Simulation summary

crystal, system, method, remark, quadrupole coupling C_Q of ²H [MHz], field-gradient asymmetry η
amorphous indium gallium zinc oxide with an atomic ratio of In:Ga:Zn = 3:2:1, "H atom (neighbours In at 1.85 Å (which has 4 O), In at 2.12 Å (5 O); nearest O at 2.67 and 2.72 Å) at an O vacancy holding one H (charge +1; as H on metal; the missing O was bonded to 3 In and 1 Ga; nearest metals In at 1.9 Å, In at 2.2 Å, In at 2.6 Å, Ga at 2.7 Å and In at 3.8 Å)", r²SCAN, "such values missed their lab check, which had only other elements; a learned potential made the glass", 0.035, 0.58